Computed values

HSE06 + Boltzmann transport with a constant relaxation time gives padmaite (BiPdSe) (r²SCAN geometry) (remark: the same calculation in r2SCAN missed its lab check on Hall coefficients for a constant mean free path; the mean Hall coefficient's sign depends on the scattering that is assumed) an ordinary Hall coefficient R0 in the weak-field limit at 295 K (negative for electron-like carriers) of -6.17 ×10⁻¹⁰ m³/C.
PBEsol + Boltzmann transport with a constant relaxation time predicts that YRh3B2 (P6/mmm) (r2SCAN structure) (remark: the same calculation in r2SCAN missed its lab check on Hall coefficients for a constant mean free path; a component's sign depends on the scattering that is assumed; so anisotropic that a polycrystal's value can lie far from the mean) has a weak-field ordinary Hall coefficient at 295 K with the magnetic field along the a axis of 1.43 ×10⁻¹⁰ m³/C, a 295 K low-field ordinary Hall coefficient (B along c, electrons negative, holes positive) of -2.50 ×10⁻¹⁰ m³/C and a direction-averaged initial slope dρ_H/dB of the ordinary Hall resistivity at 295 K (negative if electron-like) of 0.122 ×10⁻¹⁰ m³/C.
LAK + Boltzmann transport with a constant mean free path gives Y₂Ni₃Si₅ (Ibam, no. 72) (relaxed using the r2SCAN functional, c the shortest axis and b the longest) (remark: the same calculation in r2SCAN missed its lab check) a weak-field ordinary Hall coefficient at 295 K with the magnetic field along the a axis of 5.75 ×10⁻¹⁰ m³/C, an ordinary low-field Hall coefficient RH for B ∥ b at 295 K (negative for electrons) of 9.52 ×10⁻¹⁰ m³/C, a 295 K low-field ordinary Hall coefficient (B along c, electrons negative, holes positive) of 11.5 ×10⁻¹⁰ m³/C and a direction-averaged initial slope dρ_H/dB of the ordinary Hall resistivity at 295 K (negative if electron-like) of 8.92 ×10⁻¹⁰ m³/C.
PBEsol + Boltzmann transport with a constant relaxation time predicts that ZrNiSb (Pnma, no. 62) (r²SCAN geometry, b < a < c setting) (remark: the same calculation in r2SCAN missed its lab check on Hall coefficients for a constant mean free path) has a weak-field ordinary Hall coefficient at 295 K with the magnetic field along the a axis of 6.40 ×10⁻¹⁰ m³/C, an ordinary low-field Hall coefficient RH for B ∥ b at 295 K (negative for electrons) of 3.09 ×10⁻¹⁰ m³/C, a 295 K low-field ordinary Hall coefficient (B along c, electrons negative, holes positive) of 3.94 ×10⁻¹⁰ m³/C and a direction-averaged initial slope dρ_H/dB of the ordinary Hall resistivity at 295 K (negative if electron-like) of 4.48 ×10⁻¹⁰ m³/C.
HSE06 + Boltzmann transport with a constant relaxation time gives Ca₂Zn₃Sn₆ (Cmcm, no. 63) (relaxed using the r2SCAN functional, c the shortest axis and b the longest) (remark: the same calculation in r2SCAN missed its lab check on Hall coefficients for a constant mean free path; the mean Hall coefficient's sign depends on the scattering that is assumed) a weak-field ordinary Hall coefficient at 295 K with the magnetic field along the a axis of 12.7 ×10⁻¹⁰ m³/C, an ordinary low-field Hall coefficient RH for B ∥ b at 295 K (negative for electrons) of -3.88 ×10⁻¹⁰ m³/C, a 295 K low-field ordinary Hall coefficient (B along c, electrons negative, holes positive) of 8.75 ×10⁻¹⁰ m³/C and a direction-averaged initial slope dρ_H/dB of the ordinary Hall resistivity at 295 K (negative if electron-like) of 5.85 ×10⁻¹⁰ m³/C.
r²SCAN + Boltzmann transport with a constant relaxation time predicts that W₂N (I4₁/amd, no. 141) (r²SCAN geometry) (remark: this method missed its lab check on Hall coefficients for a constant mean free path; the lattice has imaginary phonons at 295 K in one or more functionals) has a weak-field ordinary Hall coefficient at 295 K with the magnetic field along the a axis of -2.23 ×10⁻¹⁰ m³/C, a 295 K low-field ordinary Hall coefficient (B along c, electrons negative, holes positive) of -1.39 ×10⁻¹⁰ m³/C and a direction-averaged initial slope dρ_H/dB of the ordinary Hall resistivity at 295 K (negative if electron-like) of -1.95 ×10⁻¹⁰ m³/C.
r²SCAN + spin-orbit coupling + Boltzmann transport with a constant mean free path predicts that ZrNiAl-type HfRuP (r²SCAN geometry) (remark: the same calculation in r2SCAN missed its lab check; a component's sign depends on the scattering that is assumed; so anisotropic that a polycrystal's value can lie far from the mean) has a weak-field ordinary Hall coefficient at 295 K with the magnetic field along the a axis of 0.319 ×10⁻¹⁰ m³/C, a 295 K low-field ordinary Hall coefficient (B along c, electrons negative, holes positive) of 20.0 ×10⁻¹⁰ m³/C and a direction-averaged initial slope dρ_H/dB of the ordinary Hall resistivity at 295 K (negative if electron-like) of 6.88 ×10⁻¹⁰ m³/C.
PBEsol + Boltzmann transport with a constant relaxation time gives NaPb₃ (Pm-3m, no. 221) (r²SCAN geometry) (remark: the same calculation in r2SCAN missed its lab check on Hall coefficients for a constant mean free path) an ordinary Hall coefficient R0 in the weak-field limit at 295 K (negative for electron-like carriers) of -1.04 ×10⁻¹⁰ m³/C.
HSE06 + Boltzmann transport with a constant relaxation time predicts that HfPtGa (P-62c) (r2SCAN structure) (remark: the same calculation in r2SCAN missed its lab check on Hall coefficients for a constant mean free path; a component's sign depends on the scattering that is assumed; so anisotropic that a polycrystal's value can lie far from the mean) has a weak-field ordinary Hall coefficient at 295 K with the magnetic field along the a axis of -6.47 ×10⁻¹⁰ m³/C, a 295 K low-field ordinary Hall coefficient (B along c, electrons negative, holes positive) of -19.4 ×10⁻¹⁰ m³/C and a direction-averaged initial slope dρ_H/dB of the ordinary Hall resistivity at 295 K (negative if electron-like) of -10.8 ×10⁻¹⁰ m³/C.
r²SCAN + spin-orbit coupling + Boltzmann transport with a constant mean free path gives Os₂Al₃ (I4/mmm, no. 139) (r²SCAN geometry) (remark: the same calculation in r2SCAN missed its lab check; so anisotropic that a polycrystal's value can lie far from the mean) a weak-field ordinary Hall coefficient at 295 K with the magnetic field along the a axis of 2.40 ×10⁻¹⁰ m³/C, a 295 K low-field ordinary Hall coefficient (B along c, electrons negative, holes positive) of 5.72 ×10⁻¹⁰ m³/C and a direction-averaged initial slope dρ_H/dB of the ordinary Hall resistivity at 295 K (negative if electron-like) of 3.51 ×10⁻¹⁰ m³/C.
r²SCAN + spin-orbit coupling + Boltzmann transport with a constant mean free path predicts that NbOsTe₄ (Pmn2₁, no. 31) (r2SCAN-optimized geometry with lattice parameters a < b < c) (remark: the same calculation in r2SCAN missed its lab check; without dispersion, so weakly bound layers or chains may lie too far apart; so anisotropic that a polycrystal's value can lie far from the mean) has a weak-field ordinary Hall coefficient at 295 K with the magnetic field along the a axis of 7.57 ×10⁻¹⁰ m³/C, an ordinary low-field Hall coefficient RH for B ∥ b at 295 K (negative for electrons) of 10.8 ×10⁻¹⁰ m³/C, a 295 K low-field ordinary Hall coefficient (B along c, electrons negative, holes positive) of 12.6 ×10⁻¹⁰ m³/C and a direction-averaged initial slope dρ_H/dB of the ordinary Hall resistivity at 295 K (negative if electron-like) of 10.3 ×10⁻¹⁰ m³/C.
PBEsol + Boltzmann transport with a constant relaxation time predicts that Li2MgTl (Fm-3m) (r2SCAN structure) (remark: the same calculation in r2SCAN missed its lab check on Hall coefficients for a constant mean free path) has an ordinary Hall coefficient R0 in the weak-field limit at 295 K (negative for electron-like carriers) of 0.525 ×10⁻¹⁰ m³/C.
r²SCAN + spin-orbit coupling + Boltzmann transport with a constant relaxation time predicts that CaRhIn (Pnma) (r2SCAN structure, axes b < a < c) (remark: the same calculation in r2SCAN missed its lab check on Hall coefficients for a constant mean free path; a component's sign depends on the scattering that is assumed) has a weak-field ordinary Hall coefficient at 295 K with the magnetic field along the a axis of 0.239 ×10⁻¹⁰ m³/C, an ordinary low-field Hall coefficient RH for B ∥ b at 295 K (negative for electrons) of -3.70 ×10⁻¹⁰ m³/C, a 295 K low-field ordinary Hall coefficient (B along c, electrons negative, holes positive) of 0.401 ×10⁻¹⁰ m³/C and a direction-averaged initial slope dρ_H/dB of the ordinary Hall resistivity at 295 K (negative if electron-like) of -1.02 ×10⁻¹⁰ m³/C.
r²SCAN + Boltzmann transport with a constant relaxation time predicts that Heusler Ni₂CuSn (r²SCAN geometry) (remark: this method missed its lab check on Hall coefficients for a constant mean free path; the lattice has imaginary phonons at 295 K in one or more functionals) has an ordinary Hall coefficient R0 in the weak-field limit at 295 K (negative for electron-like carriers) of 0.285 ×10⁻¹⁰ m³/C.
HSE06 + Boltzmann transport with a constant mean free path gives Chevrel-phase YMo₆S₈ (r²SCAN geometry) (remark: the same calculation in r2SCAN missed its lab check; so anisotropic that a polycrystal's value can lie far from the mean) a weak-field ordinary Hall coefficient at 295 K with the magnetic field along the a axis of 12.6 ×10⁻¹⁰ m³/C, a 295 K low-field ordinary Hall coefficient (B along c, electrons negative, holes positive) of 25.6 ×10⁻¹⁰ m³/C and a direction-averaged initial slope dρ_H/dB of the ordinary Hall resistivity at 295 K (negative if electron-like) of 16.9 ×10⁻¹⁰ m³/C.
r²SCAN + spin-orbit coupling + Boltzmann transport with a constant mean free path predicts that YRu3B2 (P6/mmm) (r2SCAN structure) (remark: the same calculation in r2SCAN missed its lab check) has a weak-field ordinary Hall coefficient at 295 K with the magnetic field along the a axis of 0.217 ×10⁻¹⁰ m³/C, a 295 K low-field ordinary Hall coefficient (B along c, electrons negative, holes positive) of 0.038 ×10⁻¹⁰ m³/C and a direction-averaged initial slope dρ_H/dB of the ordinary Hall resistivity at 295 K (negative if electron-like) of 0.157 ×10⁻¹⁰ m³/C.